Relaxed structures from a DFT study of Be on Al's site next to a vacancy of As in AlAs (F-43m)

They can include metastable forms and reference structures, such as a clean host or a free molecule. Learned potentials proposed many of the starting structures, and made any amorphous part.

A periodic cell (Al127As127Be, charge +2), relaxed in DD-r2SCAN (12.1% exact exchange):
255
Lattice="-11.3351 11.3351 11.3351 11.3351 -11.3351 11.3351 11.3351 11.3351 -11.3351" pbc="T T T"
As 7.096 7.088 -7.066
As 9.883 9.868 -7.1
Al 14.501 8.155 -6
Al 10.988 11.668 -6
Al 5.667 5.665 -5.661
Al 8.462 14.2 -5.673
Al 11.305 5.654 -5.593
Al 8.487 8.472 -5.593
As 7.088 4.255 -4.248
As 15.601 7.05 -4.2
As 9.981 7.148 -4.175
As 7.058 9.914 -4.246
As 9.883 12.768 -4.2
As 7.069 15.596 -4.239
As 4.247 18.419 -4.249
Al 5.67 2.837 -2.833
Al 11.32 2.82 -2.819
Al 16.987 2.834 -2.83
Al 8.508 5.675 -2.839
Al 14.094 5.654 -2.804
Al 5.654 8.487 -2.819
Al 2.831 11.331 -2.832
Al 8.487 11.261 -2.804
Al 5.668 14.154 -2.83
Al 2.837 16.995 -2.837
Be 10.994 8.161 -2.493
As 12.676 7.148 -1.48
As 9.981 9.843 -1.48
As 7.085 1.419 -1.417
As 12.751 1.413 -1.413
As 18.411 1.42 -1.417
As 4.252 4.252 -1.417
As 9.914 4.254 -1.413
As 15.567 4.263 -1.42
As 1.417 7.085 -1.418
As 7.087 7.081 -1.413
As 4.246 9.917 -1.413
As 1.415 12.749 -1.416
As 7.096 12.734 -1.42
As 4.253 15.578 -1.417
Al 11.334 -0.003 0.003
Al 16.991 0.005 -0.005
Al 2.833 2.835 -0.012
Al 8.5 2.834 0.001
Al 14.162 2.834 0.003
Al 19.824 2.84 -0.006
Al 5.667 5.667 0.001
Al 11.34 5.675 -0.007
Al 16.987 5.668 0
Al 2.831 8.501 0.003
Al 8.508 8.507 -0.007
Al 14.094 8.472 0.014
Al 0.003 11.338 0.008
Al 5.667 11.329 0.003
Al 11.305 11.261 0.014
Al 2.838 14.158 -0.005
Al 8.501 14.153 0
Al 5.673 16.991 -0.006
Al 2.843 19.824 -0.025
As 7.095 -1.408 1.406
As 12.751 -1.417 1.419
As 4.252 1.419 1.413
As 9.918 1.419 1.416
As 15.582 1.418 1.417
As 21.247 1.416 1.415
As 7.082 4.249 1.419
As 1.426 4.262 1.406
As 12.749 4.255 1.413
As 18.411 4.254 1.414
As -1.418 7.083 1.419
As 4.252 7.085 1.416
As 9.914 7.081 1.414
As 15.567 7.088 1.405
As 1.416 9.918 1.419
As 7.088 9.916 1.413
As 12.747 9.914 1.443
As 4.251 12.748 1.417
As 9.921 12.734 1.405
As -1.417 12.755 1.425
As 1.405 15.571 1.407
As 7.087 15.578 1.414
As 4.249 18.414 1.415
As 1.414 21.251 1.381
Al 17.003 -2.837 2.849
Al 2.821 -0.012 2.775
Al 8.513 0 2.832
Al 14.164 0.001 2.834
Al 19.797 0.006 2.803
Al 5.668 2.835 2.833
Al 11.334 2.837 2.831
Al 16.992 2.839 2.829
Al -0.017 2.872 2.796
Al 2.833 5.68 2.832
Al 8.5 5.667 2.834
Al 14.162 5.665 2.834
Al -0.003 8.507 2.832
Al 5.67 8.501 2.831
Al 11.32 8.487 2.848
Al -2.829 11.34 2.845
Al 2.834 11.331 2.834
Al 8.498 11.329 2.834
Al -0.004 14.169 2.849
Al 5.672 14.159 2.829
Al -2.834 17.003 2.85
Al 2.839 16.964 2.803
Al 0.01 19.847 2.785
As 4.274 -1.379 4.227
As 9.924 -1.417 4.248
As 1.454 1.441 4.227
As 7.088 1.419 4.249
As 12.75 1.42 4.248
As 4.252 4.255 4.249
As 9.918 4.252 4.249
As 1.416 7.091 4.248
As 7.085 7.085 4.249
As 4.253 9.917 4.248
As 1.366 18.385 4.235
As 12.75 -4.251 4.254
As 15.58 -1.418 4.251
As 18.412 1.416 4.252
As -1.423 4.253 4.252
As 15.582 4.251 4.25
As 12.75 7.081 4.255
As -1.418 9.917 4.254
As 9.914 9.917 4.255
As 1.415 12.747 4.251
As 7.084 12.748 4.25
As -4.251 12.753 4.255
As -1.414 15.598 4.269
As 4.249 15.579 4.252
Al 8.526 -2.846 5.658
Al 14.166 -2.836 5.672
Al 5.727 -0.012 5.68
Al 11.341 0.001 5.667
Al 16.985 0 5.668
Al 8.513 2.836 5.668
Al 14.164 2.834 5.667
Al 2.821 2.893 5.68
Al -0.013 5.693 5.658
Al 5.669 5.68 5.668
Al 11.334 5.665 5.671
Al 16.991 5.673 5.663
Al -2.842 8.505 5.665
Al 2.834 8.507 5.667
Al 8.498 8.501 5.671
Al 14.164 8.499 5.67
Al -5.668 11.336 5.672
Al -0.002 11.333 5.672
Al 5.667 11.331 5.667
Al 11.333 11.331 5.67
Al -2.837 14.169 5.674
Al 2.833 14.152 5.668
Al 8.506 14.158 5.663
Al 5.698 16.964 5.662
As 4.274 1.441 7.047
As 12.751 -7.086 7.085
As 9.924 -4.257 7.086
As 15.581 -4.255 7.086
As 7.12 -1.419 7.087
As 12.751 -1.417 7.085
As 9.924 1.42 7.085
As 15.58 1.417 7.086
As 12.751 4.249 7.085
As 1.414 4.287 7.087
As 7.095 4.262 7.075
As -1.424 7.091 7.086
As 4.253 7.091 7.085
As 9.919 7.085 7.084
As -4.253 9.918 7.085
As 1.416 9.918 7.085
As 7.082 9.918 7.085
As -1.421 12.748 7.086
As 4.25 12.747 7.086
As 9.917 12.749 7.086
As -7.082 12.755 7.086
As 1.412 15.56 7.089
As 7.094 15.571 7.096
Al 8.506 -5.668 8.502
Al 14.166 -5.67 8.502
Al 5.716 -2.823 8.491
Al 11.339 -2.833 8.501
Al 8.526 0.01 8.514
Al 11.34 2.836 8.504
Al 0.01 2.883 8.491
Al 5.705 2.872 8.518
Al -2.835 5.673 8.502
Al 2.843 5.693 8.514
Al 8.509 5.676 8.506
Al -5.666 8.499 8.496
Al 0 8.506 8.501
Al 5.669 8.507 8.504
Al 11.335 8.502 8.497
Al -2.837 11.332 8.502
Al 2.829 11.333 8.504
Al 8.493 11.338 8.498
Al 3.166 0.333 8.848
As 9.917 -7.086 9.92
As 7.083 -4.254 9.922
As 9.924 -1.418 9.925
As 7.086 1.416 9.924
As -1.421 4.25 9.922
As 9.916 4.249 9.919
As 4.249 4.253 9.924
As -4.253 7.084 9.92
As 1.415 7.091 9.925
As 7.082 7.083 9.919
As 12.75 7.078 9.912
As -7.082 9.918 9.912
As -1.416 9.919 9.918
As 4.247 9.917 9.919
As 9.911 9.917 9.912
As 4.266 -1.467 9.953
As 1.366 1.433 9.953
Al 11.33 -5.659 11.327
Al 8.506 -2.834 11.336
Al 8.507 2.84 11.347
Al -0.001 5.673 11.336
Al 5.673 5.674 11.347
Al 11.334 5.667 11.33
Al -2.826 8.497 11.327
Al 2.836 8.505 11.343
Al 8.5 8.501 11.33
Al -5.666 11.335 11.323
Al 11.322 11.345 11.31
Al 5.698 0.006 11.374
Al 2.839 2.864 11.374
As 7.069 9.907 12.742
As 7.094 -1.428 12.767
As 4.249 1.416 12.759
As 1.405 4.26 12.767
As 7.087 4.254 12.76
As -1.419 7.084 12.754
As 4.253 7.085 12.76
As 9.914 7.081 12.753
Al -5.63 8.485 14.131
Al 8.489 -5.661 14.163
Al 5.652 -2.837 14.169
Al 2.833 0 14.186
Al -0.003 2.819 14.169
Al 5.672 2.839 14.179
Al -2.828 5.656 14.163
Al 2.838 5.673 14.18
Al 0.005 8.499 14.167
As 7.076 -4.25 15.583
As 4.25 -1.418 15.591
As 1.415 1.417 15.591
As -1.417 4.243 15.583
As 4.251 4.251 15.59
As -4.249 7.079 15.587
Al 2.834 2.834 17.007
Al 0.003 5.66 17
As 1.416 -1.417 18.42
Al 2.834 0.001 19.831
Al -0.003 2.836 19.831
As 1.416 1.42 21.247

A periodic cell (Al127As127Be), relaxed in DD-r2SCAN (12.1% exact exchange):
255
Lattice="-11.3351 11.3351 11.3351 11.3351 -11.3351 11.3351 11.3351 11.3351 -11.3351" pbc="T T T"
Be 11.022 11.022 -11.022
As 12.664 9.975 -9.975
As 9.975 12.665 -9.975
Al 11.34 8.511 -8.51
Al 8.51 11.34 -8.51
As 7.088 7.088 -7.088
As 12.752 7.088 -7.088
As 9.915 9.915 -7.083
As 7.087 12.752 -7.088
Al 5.674 5.674 -5.674
Al 11.336 5.67 -5.669
Al 8.502 8.503 -5.666
Al 5.669 11.337 -5.669
Al 11.331 11.331 -5.667
As 7.099 4.262 -4.261
As 12.753 4.252 -4.251
As 4.261 7.1 -4.261
As 4.251 12.754 -4.251
As 9.921 7.087 -4.249
As 7.086 9.922 -4.249
Al 11.337 2.834 -2.833
Al 17.004 2.828 -2.827
Al 5.687 2.85 -2.85
Al 2.849 5.688 -2.85
Al 8.508 5.672 -2.832
Al 14.171 5.668 -2.834
Al 5.671 8.508 -2.832
Al 11.338 8.502 -2.832
Al 2.833 11.338 -2.833
Al 8.502 11.339 -2.832
Al 5.668 14.172 -2.834
Al 2.827 17.005 -2.827
As 7.078 1.419 -1.418
As 12.753 1.416 -1.415
As 18.417 1.412 -1.412
As 4.241 4.241 -1.446
As 9.92 4.251 -1.414
As 15.587 4.251 -1.415
As 1.418 7.079 -1.418
As 7.076 7.076 -1.416
As 12.754 7.084 -1.414
As 4.25 9.921 -1.414
As 9.915 9.915 -1.415
As 1.415 12.754 -1.415
As 7.083 12.754 -1.414
As 4.25 15.588 -1.415
As 1.412 18.418 -1.412
Al 2.737 2.738 -0.221
Al 5.649 0.004 -0.003
Al 11.334 -0.001 0.002
Al 17.002 -0.004 0.004
Al 8.5 2.831 -0.002
Al 14.168 2.839 0.005
Al 19.873 2.779 0.009
Al 0.003 5.65 -0.003
Al 5.654 5.655 0.001
Al 11.336 5.669 0.005
Al 2.83 8.501 -0.002
Al 8.497 8.497 0.004
Al -0.002 11.335 0.002
Al 5.669 11.337 0.005
Al 11.333 11.334 0.001
Al 2.838 14.169 0.005
Al -0.005 17.003 0.004
Al 2.778 19.874 0.009
As 4.162 1.415 1.335
As 1.415 4.163 1.335
As 7.073 -1.411 1.412
As 12.75 -1.42 1.42
As 18.418 -1.42 1.42
As 9.918 1.419 1.419
As 15.585 1.42 1.418
As 7.074 4.243 1.412
As 12.754 4.262 1.43
As -1.412 7.074 1.412
As 4.242 7.075 1.412
As 9.916 7.084 1.423
As 1.418 9.919 1.42
As 7.084 9.917 1.423
As -1.42 12.751 1.42
As 4.261 12.755 1.43
As 1.419 15.586 1.418
As -1.42 18.418 1.42
Al 5.658 -2.83 2.831
Al 11.332 -2.838 2.838
Al 17.001 -2.832 2.832
Al 2.778 -0.009 2.797
Al 8.493 0.001 2.83
Al 14.167 0.004 2.833
Al -0.009 2.779 2.797
Al 5.613 2.825 2.783
Al 11.333 2.84 2.838
Al 17.009 2.837 2.831
Al 2.825 5.614 2.783
Al -2.831 5.658 2.831
Al 8.494 5.665 2.835
Al 0 8.494 2.83
Al 5.664 8.495 2.835
Al 11.335 8.505 2.842
Al -2.838 11.332 2.838
Al 2.84 11.334 2.838
Al 8.505 11.336 2.842
Al 0.003 14.168 2.833
Al -2.833 17.002 2.832
Al 2.836 17.01 2.831
Al 14.169 5.686 2.853
Al 5.686 14.169 2.853
As 7.08 -4.249 4.25
As 4.229 -1.405 4.224
As 15.584 -1.413 4.249
As 7.051 1.421 4.219
As -1.405 4.229 4.224
As 4.239 4.24 4.238
As -4.25 7.081 4.25
As 1.42 7.052 4.219
As -1.414 15.585 4.249
As 12.751 -4.259 4.259
As 9.912 -1.418 4.251
As 1.412 1.412 4.253
As 12.749 1.419 4.252
As 9.916 4.26 4.256
As 15.588 4.256 4.253
As 7.085 7.086 4.254
As 12.755 7.117 4.284
As -1.419 9.913 4.251
As 4.259 9.917 4.256
As 9.923 9.924 4.262
As -4.26 12.751 4.259
As 1.418 12.75 4.252
As 7.116 12.756 4.284
As 4.255 15.589 4.253
Al 8.482 2.834 5.649
Al 2.833 8.482 5.649
Al 5.678 -5.673 5.673
Al 11.334 -5.68 5.681
Al 2.836 -2.83 5.661
Al 8.5 -2.841 5.671
Al 14.167 -2.827 5.664
Al 5.653 -0.003 5.652
Al 11.33 0.002 5.666
Al -2.831 2.837 5.661
Al 2.827 2.828 5.666
Al 14.169 2.837 5.667
Al -5.673 5.678 5.673
Al -0.003 5.654 5.652
Al 5.662 5.662 5.657
Al 11.332 5.684 5.682
Al -2.841 8.501 5.671
Al 8.504 8.505 5.677
Al -5.681 11.335 5.681
Al 0.001 11.331 5.666
Al 5.683 11.333 5.682
Al -2.827 14.167 5.664
Al 2.836 14.17 5.667
As 7.097 -7.095 7.096
As 12.782 -7.094 7.094
As 4.255 -4.252 7.082
As 9.923 -4.26 7.092
As 1.419 -1.418 7.085
As 7.078 -1.418 7.076
As 12.749 -1.414 7.085
As -1.419 1.42 7.085
As 4.25 1.416 7.083
As 9.905 1.42 7.073
As -4.253 4.256 7.082
As 1.415 4.251 7.083
As 7.082 4.254 7.079
As 12.75 4.253 7.084
As -7.096 7.098 7.096
As -1.419 7.079 7.076
As 4.253 7.083 7.079
As 9.93 7.112 7.106
As -4.261 9.924 7.092
As 1.419 9.906 7.073
As 7.111 9.93 7.106
As -1.415 12.749 7.085
As -7.094 12.782 7.094
As 4.252 12.751 7.085
Al 8.552 -5.721 8.51
Al 5.686 -2.853 8.501
Al 11.337 -2.834 8.505
Al 2.838 -0.005 8.502
Al 8.497 -0.001 8.495
Al -0.006 2.839 8.502
Al 5.668 2.834 8.499
Al 11.329 2.834 8.497
Al -2.853 5.686 8.501
Al 2.834 5.668 8.499
Al 8.504 5.675 8.499
Al -0.002 8.497 8.495
Al 5.674 8.504 8.499
Al -5.722 8.553 8.51
Al -2.835 11.338 8.505
Al 2.833 11.33 8.497
Al 11.555 -8.597 8.597
Al 11.326 8.539 8.557
Al 8.538 11.326 8.557
Al -8.598 11.557 8.598
As 9.999 -7.172 9.92
As 7.116 -4.283 9.915
As 4.261 -1.429 9.916
As 9.915 -1.417 9.917
As 1.415 1.416 9.917
As 7.083 1.415 9.916
As -1.43 4.262 9.916
As 4.251 4.252 9.917
As 9.917 4.251 9.916
As -4.284 7.117 9.914
As 1.414 7.084 9.916
As 7.087 7.088 9.918
As -1.417 9.916 9.917
As 4.25 9.917 9.916
As -7.173 10 9.92
As 9.975 9.975 10.006
Al 5.683 -5.681 11.338
Al 2.84 -2.838 11.337
Al 8.505 -2.841 11.335
Al 5.669 -0.005 11.334
Al -2.838 2.84 11.337
Al 2.833 2.834 11.333
Al 8.502 2.833 11.332
Al -5.682 5.684 11.338
Al -0.005 5.669 11.334
Al 5.669 5.67 11.334
Al -2.842 8.505 11.335
Al 2.832 8.502 11.332
Al 8.51 8.511 11.33
As 7.111 -7.106 12.74
As 4.25 1.414 12.75
As 7.086 4.25 12.749
As 1.414 4.251 12.75
As -7.106 7.112 12.74
As 4.249 7.087 12.749
As 4.259 -4.256 12.754
As 1.418 -1.419 12.752
As 7.084 -1.422 12.754
As -1.42 1.419 12.752
As -4.257 4.26 12.754
As -1.423 7.084 12.754
Al 5.664 -2.834 14.176
Al 2.83 0.003 14.17
Al 0.002 2.831 14.17
Al 5.671 2.832 14.162
Al -2.835 5.665 14.176
Al 2.831 5.672 14.162
As 4.242 -1.411 15.596
As 1.418 1.419 15.592
As -1.412 4.243 15.596
As 4.261 4.261 15.571
Al 0.003 0.004 17.021
Al 2.849 2.85 16.983
Al 2.825 -2.782 17.057
Al -2.783 2.826 17.056
As 1.415 -1.334 18.508
As -1.336 1.415 18.508

A periodic cell (Al127As127Be, charge -1, net moment 1 μB), relaxed in DD-r2SCAN (12.1% exact exchange):
255
Lattice="-11.3351 11.3351 11.3351 11.3351 -11.3351 11.3351 11.3351 11.3351 -11.3351" pbc="T T T"
Al 11.412 8.592 -8.514
Al 8.501 11.34 -8.503
As 7.088 7.087 -7.086
As 12.755 7.102 -7.092
As 9.922 9.927 -7.087
As 7.082 12.752 -7.078
Al 5.673 5.665 -5.666
Al 11.337 5.68 -5.674
Al 8.507 8.504 -5.671
Al 5.667 11.332 -5.66
As 12.752 4.256 -4.255
As 7.072 4.246 -4.237
As 4.25 7.073 -4.245
As 9.915 7.084 -4.248
As 7.083 9.909 -4.244
As 4.249 12.755 -4.246
As 9.914 12.752 -4.244
Al 5.634 2.839 -2.81
Al 11.335 2.836 -2.834
Al 2.846 5.642 -2.82
Al 8.497 5.663 -2.828
Al 14.168 5.67 -2.834
Al 5.669 8.482 -2.823
Al 11.333 8.503 -2.834
Al 2.837 11.332 -2.827
Al 8.498 11.332 -2.829
Al 5.666 14.175 -2.831
Al 2.831 17.032 -2.82
As 7.09 1.433 -1.427
As 1.47 1.501 -1.362
As 4.173 4.177 -1.361
As 15.584 4.249 -1.417
As 9.922 4.251 -1.414
As 7.059 7.043 -1.399
As 1.416 7.072 -1.417
As 12.749 7.085 -1.413
As 4.251 9.91 -1.413
As 9.905 9.903 -1.41
As 7.08 12.752 -1.413
As 4.248 15.596 -1.416
As 1.443 18.469 -1.39
Be 2.519 3.14 -0.314
Al 11.329 0.006 0.003
Al 0.056 0.052 0.015
Al 14.166 2.832 0.002
Al 19.835 2.832 -0.002
Al 8.475 2.85 -0.002
Al 0.013 5.643 0.013
Al 5.634 5.59 0.013
Al 11.329 5.666 0.004
Al 17 5.664 0.006
Al 2.836 8.482 0.003
Al 8.484 8.47 0.002
Al 14.165 8.502 0.002
Al 0.006 11.332 0.004
Al 5.667 11.328 0.004
Al 11.327 11.326 0
Al 2.828 14.174 -0.005
Al 0.013 17.032 -0.002
Al 5.691 0.266 0.245
As 1.471 4.177 1.34
As 7.089 -1.406 1.428
As 12.755 -1.414 1.415
As 9.903 1.413 1.414
As 15.587 1.415 1.419
As 21.247 1.421 1.417
As 6.934 4.082 1.444
As 12.75 4.249 1.423
As 18.417 4.248 1.422
As 9.87 7.03 1.429
As -1.412 7.073 1.417
As 4.246 7.061 1.413
As 15.582 7.084 1.421
As 1.42 9.91 1.418
As 7.081 9.906 1.419
As 12.733 9.901 1.423
As 9.912 12.748 1.417
As -1.413 12.755 1.416
As 4.247 12.753 1.414
As 1.417 15.596 1.415
As -1.372 18.471 1.426
As 1.546 -1.258 1.472
Al 5.365 2.261 2.525
Al 5.678 -2.819 2.845
Al 17.005 -2.833 2.832
Al 14.168 0.001 2.839
Al 0.023 2.839 2.8
Al 11.322 2.823 2.828
Al 16.999 2.839 2.845
Al 2.846 5.589 2.8
Al 8.401 5.562 2.796
Al -2.833 5.665 2.84
Al 14.163 5.67 2.843
Al 0.01 8.482 2.836
Al 5.659 8.476 2.826
Al 11.304 8.469 2.832
Al -2.827 11.332 2.835
Al 2.837 11.328 2.834
Al 8.499 11.325 2.835
Al 0.002 14.175 2.833
Al 5.665 14.171 2.832
Al -2.805 17.032 2.829
Al 2.838 17.02 2.828
Al 8.512 -0.027 2.855
Al 3.072 0.26 2.857
As 4.278 4.079 4.098
As 7.025 1.371 4.191
As -1.404 4.246 4.239
As 9.892 4.236 4.236
As 1.435 7.043 4.225
As 7.067 7.045 4.234
As 4.252 9.906 4.248
As 7.082 12.749 4.249
As -4.245 12.752 4.249
As 1.419 12.752 4.247
As 4.249 15.592 4.247
As 7.09 -4.249 4.257
As 4.26 -1.407 4.256
As 9.941 -1.431 4.265
As 15.586 -1.42 4.255
As 1.405 1.432 4.257
As 12.753 1.422 4.256
As 15.588 4.267 4.27
As -4.253 7.087 4.256
As 12.746 7.086 4.263
As -1.411 9.909 4.25
As 9.913 9.905 4.256
As -1.417 15.592 4.252
Al 2.832 2.85 5.641
Al 8.444 2.808 5.61
Al 5.629 5.561 5.566
Al 5.667 -5.663 5.669
Al 2.836 -2.82 5.661
Al 8.51 -2.837 5.677
Al 14.171 -2.84 5.674
Al 0.001 0.009 5.663
Al 5.688 -0.026 5.678
Al 11.34 0 5.676
Al -2.827 2.839 5.664
Al 14.166 2.843 5.676
Al -5.673 5.698 5.697
Al 0.005 5.663 5.664
Al 11.314 5.659 5.658
Al -2.838 8.504 5.675
Al 2.835 8.47 5.651
Al 8.487 8.471 5.654
Al -5.67 11.34 5.669
Al 0.004 11.332 5.665
Al 5.668 11.325 5.665
Al 11.339 11.326 5.678
Al -2.838 14.174 5.675
Al 2.834 14.172 5.664
Al 8.501 14.166 5.668
As 4.262 7.029 7.035
As 9.923 -4.258 7.09
As 4.249 -4.245 7.085
As 1.413 -1.413 7.085
As 7.097 -1.43 7.107
As 12.756 -1.419 7.091
As 4.247 1.413 7.07
As 9.893 1.423 7.06
As 7.069 4.235 7.059
As -4.25 4.257 7.086
As 1.42 4.25 7.088
As 12.749 4.267 7.09
As -7.076 7.137 7.132
As -1.415 7.084 7.082
As 9.921 7.087 7.088
As -4.254 9.927 7.09
As 1.423 9.903 7.072
As 7.089 9.905 7.08
As 4.25 12.748 7.079
As 9.918 12.748 7.085
As -1.411 12.752 7.081
As 7.081 15.584 7.084
Al 8.501 -5.672 8.504
Al 5.668 -2.838 8.511
Al 11.341 -2.842 8.508
Al 2.836 0.006 8.495
Al 8.509 0.001 8.506
Al -0.001 2.836 8.502
Al 5.661 2.823 8.489
Al 11.32 2.838 8.487
Al -2.841 5.681 8.504
Al 2.837 5.665 8.495
Al 8.491 5.658 8.48
Al -0.001 8.503 8.5
Al 5.665 8.468 8.47
Al 11.342 8.514 8.509
Al -2.839 11.344 8.504
Al 2.833 11.325 8.494
Al 8.511 11.326 8.506
Al 5.666 14.165 8.499
Al -5.681 8.594 8.581
Al -8.486 11.387 8.559
As 9.915 -7.087 9.915
As 7.084 -4.257 9.925
As 4.248 -1.414 9.921
As 9.924 -1.419 9.923
As 1.412 1.413 9.921
As 7.089 1.422 9.919
As 12.743 1.42 9.91
As 4.256 4.249 9.917
As -1.422 4.256 9.919
As 9.923 4.267 9.915
As -4.259 7.103 9.922
As 1.42 7.085 9.916
As 7.096 7.086 9.912
As -1.417 9.922 9.915
As 4.256 9.9 9.899
As 9.953 9.945 9.938
As 1.42 12.748 9.914
As 7.083 12.746 9.914
As -7.029 10.08 10.052
Al 8.507 -2.84 11.338
Al 5.672 0.001 11.335
Al -2.838 2.837 11.336
Al 2.835 2.832 11.333
Al 8.509 2.843 11.333
Al -5.674 5.685 11.341
Al -0.001 5.671 11.335
Al 5.676 5.669 11.33
Al -2.841 8.516 11.338
Al 2.835 8.502 11.332
Al 8.521 8.515 11.329
Al 5.665 11.327 11.327
Al -8.474 8.592 11.363
As 4.254 7.084 12.748
As 7.086 9.918 12.748
As 7.088 -1.42 12.753
As 4.252 1.415 12.754
As 1.416 4.249 12.751
As -4.255 4.257 12.751
As 7.102 4.267 12.755
As -7.082 7.109 12.755
As -1.417 7.091 12.751
Al 5.665 -2.833 14.172
Al 2.825 -0.008 14.168
Al -0.003 2.83 14.168
Al 5.678 2.839 14.166
Al -2.833 5.672 14.169
Al 2.839 5.664 14.167
Al 0.01 8.496 14.17
As 4.246 -1.417 15.588
As 1.412 1.411 15.585
As -1.418 4.249 15.584
As 4.255 4.248 15.584
As 1.423 7.078 15.586
Al 2.827 -2.82 17.024
Al 2.831 2.832 17.002
Al 0.002 5.663 17.003
As 4.25 1.421 18.414
As 1.413 4.248 18.417
As 1.437 -1.389 18.456
Al 0.008 2.821 19.846
